Simulation summary

Calculations on vanadium-site molybdenum (Mo$_{V}$) in alpha-V$_{2}$O$_{5}$ in Pmmn, no. 59 with HSE06 hybrid DFT (remark: further charges may be stable) yield a (0/+) charge transition level above the VBM of 2.40 eV and a donor ionization energy (0/+) of 0.86 eV.
With r2SCAN with HSE06 band edges, we obtain for N on Se's site in BiCuPdSe3 in P212121 (site 4a at 0.23 0.63 0.91) an acceptor ionization energy (−/0) of 0.01 eV and a (−/0) charge transition level below the CBM of 0.99 eV.
Calculations on a fluorine vacancy (VF) in rhombohedral LiAsF$_{6}$ in R$\bar{3}$, no. 148 with r2SCAN with HSE06 band edges yield a (0/+) charge transition level above the VBM of 4.70 eV, a donor ionization energy (0/+) of 3.68 eV, an acceptor ionization energy (−/0) of 5.78 eV and a (−/0) charge transition level below the CBM of 2.59 eV.
With r2SCAN with HSE06 band edges, we obtain for Tm on Hg's site in Ag2HgGeS4 in Pc (remark: 4f levels left out) a (0/+) charge transition level above the VBM of 1.52 eV and a donor ionization energy (0/+) of 0.01 eV.
Calculations on Al on Be's site in Be4Te3Se in P-4m2 (site 2g at 0 0.5 0.61) with HSE06 hybrid DFT (remark: further charges may be stable) yield a (0/+) charge transition level above the VBM of 2.28 eV, a donor ionization energy (0/+) of 0.35 eV, an acceptor ionization energy (−/0) of 2.48 eV and a (−/0) charge transition level below the CBM of 0.15 eV.
Calculations on Al on S's site in chalcopyrite CuAlS2 in I-42d with HSE06 hybrid DFT yield a (+/2+) charge transition level above the VBM of 0.24 eV, a (+/2+) charge transition level below the CBM of 2.92 eV, a (0/+) charge transition level above the VBM of 1.38 eV, a donor ionization energy (0/+) of 1.78 eV, an acceptor ionization energy (−/0) of 2.27 eV and a (−/0) charge transition level below the CBM of 0.89 eV.
Calculations on a hydrogen interstitial complexed with zirconium-site yttrium (H$_{i}$–Y$_{Zr}$) in monoclinic HfZrO$_{4}$ in Pc, no. 7 (alloy with ordered site occupancy) with PBE0 yield a (0/+) charge transition level above the VBM of 0.85 eV and a (2−/0) charge transition level above the VBM of 4.42 eV.
With HSE06 hybrid DFT, we obtain for Sn vacancy in CaSnO3 in R-3 a (4−/3−) charge transition level above the VBM of 3.25 eV and a (4−/3−) charge transition level below the CBM of 1.55 eV.